When intermetallic CuAu₆Al (space group Cmmm) is calculated with r2SCAN, the real part of the dielectric constant at a wavelength of 633 nm is -12 and the imaginary relative permittivity (2nk) at 633 nm is 11.